Calculated properties

Mg solute atom at the Σ3 (111) symmetric tilt grain boundary about [1-10] in fcc Ir, substituting for Ir 2.2 Å from the boundary plane, one solute atom per 0.77 nm² by r2SCAN meta-GGA (remark: this method missed its lab check) -> E_seg relative to a substitutional site in bulk Ir (negative if bound) -0.15 eV
P at the coincidence-site interface joining Ir(111) to TiN(001), substituting on the most compressed Ir site, one solute atom per 1.02 nm², matched at 16:11 surface cells, rotated by 4.3°, TiN strained by 3.6% and 0.3% by r2SCAN meta-GGA (remark: not checked against measurements; an idealized interface, with no sites tried inside the TiN) -> E_seg relative to a substitutional site in bulk Ir (negative if bound) -0.46 eV